Mg3NbAu4 in P4/mmm, no. 123; LDA; V/N: 16.7 Å³ per atom
Pb2SeTe in P4/mmm; PBEsol; V/N: 30.9 Å³ per atom
BaPbAl4O8 in Pm, no. 6; PBEsol; V/N: 14.5 Å³ per atom
Ru2CoNiAl4 in P4mm, no. 99; HSE06; V/N: 12.4 Å³ per atom
Y3SiN in Cmcm, -0.5% biaxial strain in the (001) plane; PBEsol; V/N: 20.0 Å³ per atom
HgZn2Te3 in Cm, no. 8, Imm2 order; PET-OMat-S (machine-learned potential); V/N: 31.8 Å³ per atom
La2YScO6 in P21/c, +0.8% biaxial strain in the (001) plane; r2SCAN; V/N: 14.4 Å³ per atom
Be2Si2P3As in C2, no. 5; HSE06; V/N: 17.1 Å³ per atom
ScSe4 in P4/mcc, no. 124; PBEsol; V/N: 23.0 Å³ per atom
Pd5AuP in P4/mmm; MS-PBEl; V/N: 15.1 Å³ per atom
B2 IrAl in Pm-3m, no. 221, +1.5% biaxial strain in the (111) plane; LDA; V/N: 13.4 Å³ per atom
In4Ga2N3As3 in P3m1, no. 156; PBEsol; V/N: 19.7 Å³ per atom